MoAl6 in Cmcm; r2SCAN meta-GGA; current spin polarisation (positive for majority spin): 0.00 %; lowest plasma frequency ωp along any direction: 3.00 eV; plasma frequency maximized over polarization directions: 3.71 eV; electron mean free path–resistivity product λρ_0: 21.7 10⁻¹⁶ Ω m²; best-axis ρλ product: 16.5 10⁻¹⁶ Ω m²; ρ0λ along the worst transport axis: 28.8 10⁻¹⁶ Ω m²
Al7Ta4Zr2 in R-3m, #166; r2SCAN meta-GGA; current spin polarisation (positive for majority spin): 12 %; lowest plasma frequency ωp along any direction: 2.83 eV; plasma frequency maximized over polarization directions: 3.21 eV; electron mean free path–resistivity product λρ_0: 17.9 10⁻¹⁶ Ω m²; best-axis ρλ product: 16.8 10⁻¹⁶ Ω m²; ρ0λ along the worst transport axis: 20.5 10⁻¹⁶ Ω m²
ThFe3Al2 in P6/mmm; r2SCAN meta-GGA; current spin polarisation (positive for majority spin): 0.00 %; lowest plasma frequency ωp along any direction: 2.71 eV; plasma frequency maximized over polarization directions: 3.59 eV; electron mean free path–resistivity product λρ_0: 16.1 10⁻¹⁶ Ω m²; best-axis ρλ product: 11.9 10⁻¹⁶ Ω m²; ρ0λ along the worst transport axis: 19.6 10⁻¹⁶ Ω m²
Fe2Al3 in I4/mmm; r2SCAN meta-GGA; current spin polarisation (positive for majority spin): 0.00 %; lowest plasma frequency ωp along any direction: 1.66 eV; plasma frequency maximized over polarization directions: 3.44 eV; electron mean free path–resistivity product λρ_0: 16.7 10⁻¹⁶ Ω m²; best-axis ρλ product: 12.7 10⁻¹⁶ Ω m²; ρ0λ along the worst transport axis: 43.9 10⁻¹⁶ Ω m²
Ni7Ge in Fm-3m; r2SCAN meta-GGA; current spin polarisation (positive for majority spin): 23 %; lowest plasma frequency ωp along any direction: 3.91 eV; plasma frequency maximized over polarization directions: 3.91 eV; electron mean free path–resistivity product λρ_0: 10.6 10⁻¹⁶ Ω m²; best-axis ρλ product: 10.6 10⁻¹⁶ Ω m²; ρ0λ along the worst transport axis: 10.6 10⁻¹⁶ Ω m²
SrNi2Al9 in P6/mmm; r2SCAN meta-GGA; current spin polarisation (positive for majority spin): 0.00 %; lowest plasma frequency ωp along any direction: 3.92 eV; plasma frequency maximized over polarization directions: 4.77 eV; electron mean free path–resistivity product λρ_0: 19.0 10⁻¹⁶ Ω m²; best-axis ρλ product: 15.7 10⁻¹⁶ Ω m²; ρ0λ along the worst transport axis: 21.2 10⁻¹⁶ Ω m²
Mo13Nb3 in Pm-3m, #221; r2SCAN meta-GGA; current spin polarisation (positive for majority spin): 0.00 %; lowest plasma frequency ωp along any direction: 6.79 eV; plasma frequency maximized over polarization directions: 6.79 eV; electron mean free path–resistivity product λρ_0: 9.0 10⁻¹⁶ Ω m²; best-axis ρλ product: 9.0 10⁻¹⁶ Ω m²; ρ0λ along the worst transport axis: 9.0 10⁻¹⁶ Ω m²
TbAl3 in R-3m; r2SCAN meta-GGA; current spin polarisation (positive for majority spin): 0.00 %; lowest plasma frequency ωp along any direction: 4.16 eV; plasma frequency maximized over polarization directions: 4.30 eV; electron mean free path–resistivity product λρ_0: 19.2 10⁻¹⁶ Ω m²; best-axis ρλ product: 18.9 10⁻¹⁶ Ω m²; ρ0λ along the worst transport axis: 19.4 10⁻¹⁶ Ω m²
Fe3GaNi4 in I4/mmm, #139; r2SCAN meta-GGA; current spin polarisation (positive for majority spin): 62 %; lowest plasma frequency ωp along any direction: 5.94 eV; plasma frequency maximized over polarization directions: 6.08 eV; electron mean free path–resistivity product λρ_0: 9.3 10⁻¹⁶ Ω m²; best-axis ρλ product: 9.1 10⁻¹⁶ Ω m²; ρ0λ along the worst transport axis: 9.8 10⁻¹⁶ Ω m²
Hf2IrAl8 in P4/mmm; r2SCAN meta-GGA; current spin polarisation (positive for majority spin): 0.00 %; lowest plasma frequency ωp along any direction: 3.17 eV; plasma frequency maximized over polarization directions: 5.56 eV; electron mean free path–resistivity product λρ_0: 14.9 10⁻¹⁶ Ω m²; best-axis ρλ product: 11.8 10⁻¹⁶ Ω m²; ρ0λ along the worst transport axis: 30.6 10⁻¹⁶ Ω m²
CeIrSi in P213, #198; r2SCAN meta-GGA; current spin polarisation (positive for majority spin): 0.00 %; lowest plasma frequency ωp along any direction: 1.75 eV; plasma frequency maximized over polarization directions: 1.75 eV; electron mean free path–resistivity product λρ_0: 40.1 10⁻¹⁶ Ω m²; best-axis ρλ product: 40.1 10⁻¹⁶ Ω m²; ρ0λ along the worst transport axis: 40.1 10⁻¹⁶ Ω m²
Ca2Rh3Si in R-3m, #166; r2SCAN meta-GGA; current spin polarisation (positive for majority spin): 0.00 %; lowest plasma frequency ωp along any direction: 3.82 eV; plasma frequency maximized over polarization directions: 5.22 eV; electron mean free path–resistivity product λρ_0: 15.0 10⁻¹⁶ Ω m²; best-axis ρλ product: 10.9 10⁻¹⁶ Ω m²; ρ0λ along the worst transport axis: 18.4 10⁻¹⁶ Ω m²